Na3AlCr2Se6 (C2/m) was studied in r2SCAN, where its hole mass (along b) equals 0.85 m_e, its hole mass (along a) equals 0.86 m_e and its hole mass (normal to the ab plane) equals 8.3 m_e. In experiments on PbSe (Fm-3m), the hole mass is 0.34 m_e (300 K). In experiments on PbSe (halite, Fm-3m), the hole mass is 0.34 m_e. PbSe (P63mc) was studied in r2SCAN+rVV10, where its hole mass (in the ab plane) equals 0.45 m_e and its hole mass (along c) equals 0.18 m_e.